First-principles data

DFT (PBEsol) predicts that TaNb3O8 in C2/m (at 5 gigapascals) has a volume of 11.4 Å³/atom.